[GGA-PBE] AuCd-type MoPt, (100) facet, 11.2 Å film: work function = 5.08 eV
[GGA-PBEsol] ZrGa2-type TiAl2, (100) facet, 11.8 Å film: work function = 4.24 eV
[DFT-LDA] AlCu (R-3m), (11-20) facet, 6.9 Å film: work function = 4.54 eV
[r²SCAN] ZrTiSi2, film, in (100) orientation,, about 8 Å thick (on the ordered crystal's own axes), with Hf for the outermost Ti: work function = 3.53 eV
[GGA-PBEsol] L12 Fe3Pt (Pm-3m), (111) surface, 6.4 Å film: work function = 5.02 eV
[DFT-LDA] MgW (Cmmm), (100) facet, 10.1 Å film: work function = 3.25 eV
[GGA-PBE] PtSb, film, in (10-10) orientation,, about 11 Å thick, with Sn for the outermost Sb: work function = 4.36 eV
[GGA-PBE] SrVN2 (P2_1/c), (010) facet, 7.3 Å film: work function = 2.77 eV